Computed values

[HSE06] NiGe2 (Pnnm): energy of formation = -0.13 eV per atom
[HSEsol] rhombohedral Na₃MnH₆ (R3̄), -3.6% biaxial strain in (112̄0), no Poisson relaxation (remark: without LO-TO splitting): top optical phonon = 1879 cm⁻¹
[LDA+SOC] gamma′-GaSe: calculated band gap = 0.64 eV [experiment: GaSe (layered): band gap = 2.05 eV (300 K, direct)]
[r²SCAN+D3(BJ)] KNa2VO4 (I-42m), at 2.5 GPa: calculated smallest direct gap = 4.337 eV
[HSE06] trigonal TaTiVN₃ (P3) (remark: doubtful: it includes the strain energy of another functional's geometry): energy of formation = -1.27 eV per atom
[LDA] orthorhombic Ti₂TaMo₃ (Cmmm), [100] axis strained by +2%, remaining dimensions unchanged: density of states within about 0.2 eV of the Fermi level = 1.380 states/eV per atom, energy relative to the unstrained cell = 4.815 meV/atom, uniaxial stress, positive in tension = 5.174 GPa
[PBEsol] Zr2Te (P-3m1): volume = 23.8 Å³ per atom
[PBEsol] cubic Zr₃Pt (Pm3̄n): volume = 19.5 Å³ per atom
[r2SCAN] tetragonal Ag₃InSb₂ (I4/mmm): lowest optical phonon at the zone centre (negative if imaginary) = -33.77 cm⁻¹
[mBEEF] trigonal GaAl₅Sb₃As₃ (P3m1): volume = 26.1 Å³ per atom
[HSE06] BaZnGa2Al (I-4m2), -1% uniaxial strain along [001]: lowest optical phonon at the zone centre (negative if imaginary) = 77.14 cm⁻¹
[LDA] cubic Sc₆AlGaN₂ (Fm3̄m): density of states within about 0.2 eV of the Fermi level = 0.470 states/eV per atom
[HSE06] monoclinic Hg₃Zn₃Se₄Te₂ (Cm), at 0.5 GPa: calculated smallest direct gap = 0.798 eV
[SOGGA] trigonal In₄N₃As (P3m1), [0001] axis strained by -3.6%, remaining dimensions unchanged: lowest optical phonon at the zone centre (negative if imaginary) = 21.93 cm⁻¹
[DD-RSH-CAM] orthorhombic SrMgZn₂F₈ (Cmmm): calculated band gap = 11.60 eV
[PBEsol] CaAg2Zn2 (I4/mmm): density of states within about 0.2 eV of the Fermi level = 0.442 states/eV per atom, shear modulus (Hill average) = 18.65 GPa, Young's modulus (Hill average) = 51.24 GPa, elastic constant C11 = 73.78 GPa, elastic constant C12 = 57.06 GPa, elastic constant C13 = 65.76 GPa
[r2SCAN] trigonal InMnVBr₆ (P312): bulk modulus = 21 GPa
[r2SCAN] trigonal TiSi₄C₅ (P3m1): lowest optical phonon at the zone centre (negative if imaginary) = 108.8 cm⁻¹, mean lattice thermal conductivity at 300 K = 140.2 W/(m K), lattice thermal conductivity across the c axis at 300 K = 190.1 W/(m K), mean lattice thermal conductivity at 300 K with a single isotope of each element = 158.7 W/(m K)
[PBEsol] cubic ScTiCo₄ (F4̄3m): density of states within about 0.2 eV of the Fermi level = 1.099 states/eV per atom, shear modulus (Hill average) = 97.01 GPa, Young's modulus (Hill average) = 251.2 GPa, elastic constant C11 = 301.4 GPa, elastic constant C12 = 155.6 GPa, elastic constant C44 = 117.4 GPa
[r2SCAN] orthorhombic ordered CaSe₀.₂₅Te₀.₇₅ (Cmmm): lattice constant a = 8.878 Å, lattice constant b = 12.54 Å, lattice constant c = 4.434 Å, density = 4.184 g/cm³, mean distance to the nearest neighbour = 3.101 Å, shortest distance from Te to its first shell of neighbours = 3.138 Å
[r2SCAN] Au2CdGeSe2S2 (P1): lowest optical phonon at the zone centre (negative if imaginary) = 41.97 cm⁻¹
[r2SCAN] orthorhombic Al₂TaAsO₈ (Cmmm): hole mass (harmonic mean over directions) = 1.631 m_e
[r²SCANh] rhombohedral Ga₇P₄Sb₃ (R3m): calculated band gap = 0.21 eV
[r2SCAN] hexagonal La₂AuSi₃ (P6̄m2): resistivity from phonons at 300 K (in the basal plane) = 35.11 μΩ cm, resistivity from phonons at 300 K (along c) = 232.8 μΩ cm, electrons' mean free path at 300 K = 3.855 nm